Simulation summary

When gaseous Nb(SiMe3)F4⁻ (doublet, anion of: tetrafluoro(trimethylsilyl)niobium) is calculated with ωB97X-D3(BJ), the zero-point vibrational energy is 3.234 eV.